orthorhombic intermetallic BaMg5Ga3 (No. 63)
functional: DFT-r2SCAN
bulk modulus: 41 GPa